First-principles data

With r²SCAN, we obtain for Sc5MnRh6 (Immm) a Fermi-level DOS projected onto Sc 3d orbitals (per eV per Sc atom) of 0.19, a Fermi-level DOS projected onto Mn 3d orbitals (per eV per Mn atom) of 0.098 and a Fermi-level DOS projected onto Rh 4d orbitals (per eV per Rh atom) of 0.13.
With r²SCAN, we obtain for LaNiRhGaSn (P4/nmm) a Fermi-level DOS projected onto La 5d orbitals (per eV per La atom) of 0.96, a Fermi-level DOS projected onto La 4f orbitals (per eV per La atom) of 0.10, a Fermi-level DOS projected onto Ni 3d orbitals (per eV per Ni atom) of 0.89, a Fermi-level DOS projected onto Rh 4d orbitals (per eV per Rh atom) of 0.61, a Fermi-level DOS projected onto Ga 4s orbitals (per eV per Ga atom) of 0.050 and a Fermi-level DOS projected onto Ga 4p orbitals (per eV per Ga atom) of 0.64.
Calculations on Sc8CoCu2 (C2/m) with r²SCAN yield a Fermi-level DOS projected onto Sc 3d orbitals (per eV per Sc atom) of 0.54, a Fermi-level DOS projected onto Co 3d orbitals (per eV per Co atom) of 0.29 and a Fermi-level DOS projected onto Cu 3d orbitals (per eV per Cu atom) of 0.060.
Calculations on HoTiSi (P4/nmm) with r²SCAN yield a Fermi-level DOS projected onto Ho 5d orbitals (per eV per Ho atom) of 0.54, a Fermi-level DOS projected onto Ti 3d orbitals (per eV per Ti atom) of 0.49 and a Fermi-level DOS projected onto Si 3p orbitals (per eV per Si atom) of 0.10.
Calculations on CrPdAl2 (P4/mmm) with r²SCAN yield a Fermi-level DOS projected onto Cr 3d orbitals (per eV per Cr atom) of 0.44, a Fermi-level DOS projected onto Pd 4d orbitals (per eV per Pd atom) of 0.18 and a Fermi-level DOS projected onto Al 3p orbitals (per eV per Al atom) of 0.19.
Calculations on Zr2Co2Al (P4/mbm) with r²SCAN yield a Fermi-level DOS projected onto Zr 4d orbitals (per eV per Zr atom) of 0.95, a Fermi-level DOS projected onto Co 3d orbitals (per eV per Co atom) of 0.53 and a Fermi-level DOS projected onto Al 3p orbitals (per eV per Al atom) of 0.42.
With r²SCAN, we obtain for Y2Co3Ru (R-3m) a Fermi-level DOS projected onto Y 4d orbitals (per eV per Y atom) of 0.27, a Fermi-level DOS projected onto Co 3d orbitals (per eV per Co atom) of 0.59 and a Fermi-level DOS projected onto Ru 4d orbitals (per eV per Ru atom) of 0.36.
With r²SCAN, we obtain for Zr2Mn5AlB2 (P4/mbm) a Fermi-level DOS projected onto Zr 4d orbitals (per eV per Zr atom) of 0.50, a Fermi-level DOS projected onto Mn 3d orbitals (per eV per Mn atom) of 0.69, a Fermi-level DOS projected onto Al 3p orbitals (per eV per Al atom) of 0.087 and a Fermi-level DOS projected onto B 2p orbitals (per eV per B atom) of 0.088.
Calculations on MnRu2Rh9 (P-1) with r²SCAN yield a Fermi-level DOS projected onto Mn 3d orbitals (per eV per Mn atom) of 0.49, a Fermi-level DOS projected onto Ru 4d orbitals (per eV per Ru atom) of 1.16 and a Fermi-level DOS projected onto Rh 4d orbitals (per eV per Rh atom) of 1.08.
With r²SCAN, we obtain for Sc2Fe3Ir (P63/mmc) a Fermi-level DOS projected onto Sc 3d orbitals (per eV per Sc atom) of 0.37, a Fermi-level DOS projected onto Fe 3d orbitals (per eV per Fe atom) of 0.53 and a Fermi-level DOS projected onto Ir 5d orbitals (per eV per Ir atom) of 0.37.
Calculations on MnCoAl2 (P4/mmm) with r²SCAN yield a Fermi-level DOS projected onto Mn 3d orbitals (per eV per Mn atom) of 0.54, a Fermi-level DOS projected onto Co 3d orbitals (per eV per Co atom) of 0.36 and a Fermi-level DOS projected onto Al 3p orbitals (per eV per Al atom) of 0.14.
With r²SCAN, we obtain for Mg8In5Ga (I-4) a Fermi-level DOS projected onto In 5s orbitals (per eV per In atom) of 0.098, a Fermi-level DOS projected onto In 5p orbitals (per eV per In atom) of 0.63, a Fermi-level DOS projected onto Ga 4s orbitals (per eV per Ga atom) of 0.067 and a Fermi-level DOS projected onto Ga 4p orbitals (per eV per Ga atom) of 0.78.
Calculations on Sc3NiPt2 (P-3m1) with r²SCAN yield a Fermi-level DOS projected onto Sc 3d orbitals (per eV per Sc atom) of 0.50, a Fermi-level DOS projected onto Ni 3d orbitals (per eV per Ni atom) of 0.53 and a Fermi-level DOS projected onto Pt 5d orbitals (per eV per Pt atom) of 0.23.
With r²SCAN, we obtain for Mo2Fe3Ni (P63/mmc) a Fermi-level DOS projected onto Mo 4d orbitals (per eV per Mo atom) of 1.10, a Fermi-level DOS projected onto Fe 3d orbitals (per eV per Fe atom) of 0.89 and a Fermi-level DOS projected onto Ni 3d orbitals (per eV per Ni atom) of 0.86.
With r²SCAN, we obtain for ScTi5Fe6 (Immm) a Fermi-level DOS projected onto Sc 3d orbitals (per eV per Sc atom) of 0.082, a Fermi-level DOS projected onto Ti 3d orbitals (per eV per Ti atom) of 0.12 and a Fermi-level DOS projected onto Fe 3d orbitals (per eV per Fe atom) of 0.14.
Calculations on Pd7AuGe2 (I4/mmm) with r²SCAN yield a Fermi-level DOS projected onto Pd 4d orbitals (per eV per Pd atom) of 0.24, a Fermi-level DOS projected onto Au 5d orbitals (per eV per Au atom) of 0.21, a Fermi-level DOS projected onto Ge 4s orbitals (per eV per Ge atom) of 0.073 and a Fermi-level DOS projected onto Ge 4p orbitals (per eV per Ge atom) of 0.36.
With r²SCAN, we obtain for NiAuBi3 (C2/m) a Fermi-level DOS projected onto Ni 3d orbitals (per eV per Ni atom) of 0.38, a Fermi-level DOS projected onto Au 5d orbitals (per eV per Au atom) of 0.075, a Fermi-level DOS projected onto Bi 6s orbitals (per eV per Bi atom) of 0.023 and a Fermi-level DOS projected onto Bi 6p orbitals (per eV per Bi atom) of 0.40.
With r²SCAN, we obtain for Y2Pt5Cu2Ga (P4/mbm) a Fermi-level DOS projected onto Y 4d orbitals (per eV per Y atom) of 0.28, a Fermi-level DOS projected onto Pt 5d orbitals (per eV per Pt atom) of 0.15, a Fermi-level DOS projected onto Cu 3d orbitals (per eV per Cu atom) of 0.084, a Fermi-level DOS projected onto Ga 4s orbitals (per eV per Ga atom) of 0.048 and a Fermi-level DOS projected onto Ga 4p orbitals (per eV per Ga atom) of 0.28.
With r²SCAN, we obtain for BaAu10Al2 (Fmmm) a Fermi-level DOS projected onto Ba 5d orbitals (per eV per Ba atom) of 0.25, a Fermi-level DOS projected onto Au 5d orbitals (per eV per Au atom) of 0.057 and a Fermi-level DOS projected onto Al 3p orbitals (per eV per Al atom) of 0.23.
With r²SCAN, we obtain for NbO2 (niobium(IV) oxide) (P-1) a Fermi-level DOS projected onto Nb 4d orbitals (per eV per Nb atom) of 0.58 and a Fermi-level DOS projected onto O 2p orbitals (per eV per O atom) of 0.049.
Calculations on Co2Zn (C2/m) with r²SCAN yield a Fermi-level DOS projected onto Co 3d orbitals (per eV per Co atom) of 0.40 and a Fermi-level DOS projected onto Zn 3d orbitals (per eV per Zn atom) of 0.010.
With r²SCAN, we obtain for Cu2Sb3 (R-3c) a Fermi-level DOS projected onto Cu 3d orbitals (per eV per Cu atom) of 0.11, a Fermi-level DOS projected onto Sb 5s orbitals (per eV per Sb atom) of 0.046 and a Fermi-level DOS projected onto Sb 5p orbitals (per eV per Sb atom) of 0.44.
With r²SCAN, we obtain for PaRhIn5 (P4/mmm) a Fermi-level DOS projected onto Pa 6d orbitals (per eV per Pa atom) of 0.37, a Fermi-level DOS projected onto Pa 5f orbitals (per eV per Pa atom) of 2.16, a Fermi-level DOS projected onto Rh 4d orbitals (per eV per Rh atom) of 0.27, a Fermi-level DOS projected onto In 5s orbitals (per eV per In atom) of 0.040 and a Fermi-level DOS projected onto In 5p orbitals (per eV per In atom) of 0.21.
Calculations on Sr2Pd6AlAs (R-3m) with r²SCAN yield a Fermi-level DOS projected onto Sr 4d orbitals (per eV per Sr atom) of 0.053, a Fermi-level DOS projected onto Pd 4d orbitals (per eV per Pd atom) of 0.11, a Fermi-level DOS projected onto Al 3p orbitals (per eV per Al atom) of 0.047, a Fermi-level DOS projected onto As 4s orbitals (per eV per As atom) of 0.001 and a Fermi-level DOS projected onto As 4p orbitals (per eV per As atom) of 0.17.
Calculations on Ti3Zn5 (I4/mmm) with r²SCAN yield a Fermi-level DOS projected onto Ti 3d orbitals (per eV per Ti atom) of 0.83 and a Fermi-level DOS projected onto Zn 3d orbitals (per eV per Zn atom) of 0.012.
Calculations on ScRhAl5 (P4/mmm) with r²SCAN yield a Fermi-level DOS projected onto Sc 3d orbitals (per eV per Sc atom) of 0.57, a Fermi-level DOS projected onto Rh 4d orbitals (per eV per Rh atom) of 0.28 and a Fermi-level DOS projected onto Al 3p orbitals (per eV per Al atom) of 0.20.
With r²SCAN, we obtain for YIr2Ge2 (I4/mmm) a Fermi-level DOS projected onto Y 4d orbitals (per eV per Y atom) of 0.52, a Fermi-level DOS projected onto Ir 5d orbitals (per eV per Ir atom) of 0.31, a Fermi-level DOS projected onto Ge 4s orbitals (per eV per Ge atom) of 0.023 and a Fermi-level DOS projected onto Ge 4p orbitals (per eV per Ge atom) of 0.17.
Calculations on La6Zr8F47 (C2) with r²SCAN yield a Fermi-level DOS projected onto La 5d orbitals (per eV per La atom) of 0.081, a Fermi-level DOS projected onto La 4f orbitals (per eV per La atom) of 0.098, a Fermi-level DOS projected onto Zr 4d orbitals (per eV per Zr atom) of 1.03 and a Fermi-level DOS projected onto F 2p orbitals (per eV per F atom) of 0.025.
With r²SCAN, we obtain for Zr2PtAl3 (R-3m) a Fermi-level DOS projected onto Zr 4d orbitals (per eV per Zr atom) of 0.57, a Fermi-level DOS projected onto Pt 5d orbitals (per eV per Pt atom) of 0.14 and a Fermi-level DOS projected onto Al 3p orbitals (per eV per Al atom) of 0.10.
With r²SCAN, we obtain for Y4Ru2In5 (P2/m) a Fermi-level DOS projected onto Y 4d orbitals (per eV per Y atom) of 0.55, a Fermi-level DOS projected onto Ru 4d orbitals (per eV per Ru atom) of 0.94, a Fermi-level DOS projected onto In 5s orbitals (per eV per In atom) of 0.049 and a Fermi-level DOS projected onto In 5p orbitals (per eV per In atom) of 0.48.
With r²SCAN, we obtain for Sc4GeSe3 (Cmmm) a Fermi-level DOS projected onto Sc 3d orbitals (per eV per Sc atom) of 0.69, a Fermi-level DOS projected onto Ge 4s orbitals (per eV per Ge atom) of 0.003, a Fermi-level DOS projected onto Ge 4p orbitals (per eV per Ge atom) of 0.080 and a Fermi-level DOS projected onto Se 4p orbitals (per eV per Se atom) of 0.058.
With r²SCAN, we obtain for Sr3CaMg8 (R3m) a Fermi-level DOS projected onto Sr 4d orbitals (per eV per Sr atom) of 1.22 and a Fermi-level DOS projected onto Ca 3d orbitals (per eV per Ca atom) of 0.85.